First-principles data

HfZrInAl [P4mm, #99] by MVS → density of states within about 0.2 eV of the Fermi level 0.635 states/eV per atom, mean Fermi velocity 4.281 10⁵ m/s
In4Al2NAs5 [P3m1, #156] by r²SCAN → elastic constant C44 26.12 GPa, Poisson's ratio (Hill average) 0.300, longitudinal speed of sound in a polycrystal 4.625 km/s, transverse speed of sound in a polycrystal 2.472 km/s, elastic Debye temperature 284.1 K
ZnIn4P4S [R3m, #160] by HSE06 → computed band gap 1.4 eV
LiOsSb2O6 [R3, #146], with the lattice vectors of LiOsBi2O6 by PBEsol → mean distance to the nearest neighbour 2.035 Å, mean distance from the Sb site to its 6 nearest neighbours 2.273 Å
C12H16Cl2AuN4O8 [P-1] by SCAN+rVV10 → energy of formation -0.1 eV per atom
Ag2Te3 [Fdd2, #43] by r²SCAN → longest distance from Te to its first shell of neighbours 3.241 Å
Zr8W [I4/mmm, #139] by r²SCAN → volume 22 Å³ per atom
C26H26F2N2S3 [P-1] by rVV10 (remark: doubtful) → hole mass (harmonic mean over directions) 2.810 m_e
Zn3Ge [P6_3/mmc, #194], with the lattice vectors of Cu3Ge by r²SCAN → density of states within about 0.2 eV of the Fermi level 0.316 states/eV per atom
V2Nb2S5Se3 [Pm], spins ferromagnetic by r2SCAN+D3(BJ) → density of states within about 0.4 eV of the Fermi level 0.447 states/eV per atom, spin polarisation near the Fermi level 34.97 %, largest spin moment on one atom 1.431 μB
Zr2Sn [P6_3/mmc, #194] by HSE06 → elastic constant C33 237.5 GPa, elastic constant C44 55.10 GPa, Poisson's ratio (Hill average) 0.264, longitudinal speed of sound in a polycrystal 5.162 km/s, transverse speed of sound in a polycrystal 2.925 km/s, elastic Debye temperature 346.2 K
cubic potassium zinc trifluoride, +1.2% (110) biaxial strain by WC → computed band gap 3.6 eV
SrAg4Zn [P-6m2, #187], +1% (0001) biaxial strain by HSE06 → computed band gap 0.0 eV
Co3Pd [Imm2, #44] by r²SCAN (remark: doubtful: it includes the strain energy of another functional's geometry) → energy of formation 0.1 eV per atom
Ni7Co [R-3m, #166], with the lattice vectors of Fe7Co by PBEsol → computed band gap 0.0 eV
Ga4Al2P3As3 [Pm, #6], under uniaxial strain of +2.4% in the [100] direction by LDA (remark: doubtful) → mean electron mass 0.18 electron masses
Ta5WRu4 [P4/mmm, #123] by PET-OMat-S (machine-learned potential) → lowest optical phonon at the zone centre (negative if imaginary) 45.63 cm⁻¹
Ta7CrAu4 [I4mm] by LDA → density of states within about 0.4 eV of the Fermi level 0.642 states/eV per atom
CrAl3 [I4/mmm, #139] by optB88-vdW (remark: not the ground state) → net moment 0.5 μB per atom
C10H10O4S2 [P-1, #2], P = 2 GPa by HSE06+D3 → computed smallest direct gap 4.002 eV, hole mass (harmonic mean over directions) 1.342 m_e
CsSiS3 [P-1, #2] by PBE0 → computed band gap 4.1 eV
bcc titanium by PBEsol → density of states within about 0.2 eV of the Fermi level 2.160 states/eV per atom, mean Fermi velocity 3.110 10⁵ m/s
RhAgP2O8 [C2/m, #12] by MACE-MPA-0 (machine-learned potential) (remark: without LO-TO splitting) → top optical phonon 946 cm⁻¹
LiNbO3-type zinc metatitanate [R3c, #161], under +0.75% shear between [0001] and [1-100] by PBEsol+DMFT → largest lasting moment of a d shell in the paramagnet 0.027 μB, largest instantaneous moment of a d shell 1.169 μB